Computed values

AlB2-type YB2 in P6/mmm; LDA; average DOS within approximately ±0.2 eV of the Fermi level: 0.334 states/eV per atom; mean Fermi velocity ⟨vF⟩: 5.896 10⁵ m/s
MoGeSi in I4mm, No. 107, +4.5% [110] uniaxial strain, lateral dimensions fixed; LDA (remark: doubtful); average DOS within approximately ±0.2 eV of the Fermi level: 0.153 states/eV per atom
Ni3Cu3Sn2 in P-6m2, No. 187; r2SCAN; average DOS within approximately ±0.2 eV of the Fermi level: 0.495 states/eV per atom
SnHg3S4 in P4/mmm, No. 123; r2SCAN+rVV10; average DOS within approximately ±0.2 eV of the Fermi level: 0.237 states/eV per atom